Computed values

Calculations on In4SSn2Te (I-4, #82) (in the unit cell of Ga4Sn2TeS) with r2SCAN meta-GGA yield a lowest optical phonon at the zone centre (negative if imaginary) of -37.99 cm⁻¹.